DFT results

CuAu-type In$_{0.5}$Ga$_{0.5}$As was studied in HSE06, where its lowest photon energy hν with α ≥ 10 μm⁻¹ equals 2.135 eV, its reflectance (589 nm) equals 35.56 %, its n at 589 nm equals 3.901, its extinction coefficient κ (λ = 589 nm) equals 0.439, its n at 193 nm equals 1.695 and its extinction coefficient κ (λ = 193 nm) equals 2.799.

Within revM11, Sb$_{2}$TeO$_{6}$ in Cmce is found to have a lowest photon energy hν with α ≥ 10 μm⁻¹ of 7.896 eV, a reflectance (589 nm) of 10.22 %, a n at 589 nm of 1.940, an extinction coefficient κ (λ = 589 nm) of 0.000, a n at 193 nm of 2.181 and an extinction coefficient κ (λ = 193 nm) of 0.000.